Simulation summary

1. gas-phase reaction AlCl2(OiPr) → AlCl(OiPr) + Cl: PBE0-D3(BJ) Al-Cl bond length to the leaving ligand in the reactant 2.083 Å, Σ(Wiberg-Mayer bond orders) to the leaving ligand 0.93, reciprocal of the compliance constant of the bond that breaks 265 N/m, Bader charge of the leaving ligand in the reactant -0.82 e, ΔE_elec for dissociation into unrelaxed fragments 486 kJ/mol